Task: estimate the DFT (PBEsol) result for FeCo2Pd in C2/m.
Answer: avg. NN distance at the Pd site (14 neighbors) 2.668 Å